formula, symmetry, method, formation energy [eV atom⁻¹]
potassium scandium plutonium telluride K2ScPuTe4, "P2/m, No. 10", r²SCAN+rVV10, -1.46
calcium bismuth antimonide Ca8BiSb5, "I-4, No. 82", r²SCAN+rVV10, -1.16
thallium plutonium oxide TlPuO4, "P2_1/c, No. 14", r²SCAN, -2.02
NiMn7(PO4)12, "P1, No. 1", r²SCAN+U, -2.00
Ti-Au compound Ti3Au4, "I4/mmm, No. 139", r²SCAN, -0.47
Li5HF4, "R-3m, No. 166", r²SCAN, -2.62
Rb-Mg-Cd-Bi compound Rb2MgCdBi2, "P-4m2, No. 115", r²SCAN+rVV10, -0.52
strontium magnesium nitride SrMgN, "Cmcm, No. 63", r²SCAN+rVV10, -0.75
SrGeSe2, Pmn21, r²SCAN+rVV10, -1.22
Y-Pt-Ag compound Y2PtAg, "Fm-3m, No. 225", r²SCAN, -0.81
V3O5F, P-1, r²SCAN+U, -2.60
W-Cr-Ni-Ir compound WCrNiIr, "Pmmm, No. 47", r²SCAN, -0.08
Sr4MgZn2, R-3m, r²SCAN, -0.06
Ni-Cu-Zn compound NiCu5Zn4, "P4/mmm, No. 123", r²SCAN, -0.07
Pa-Ir-Pd compound PaIrPd2, "P4/mmm, No. 123", r²SCAN, -0.85
potassium ytterbium fluoride KYb2F7, "Cmmm, No. 65", r²SCAN, -3.91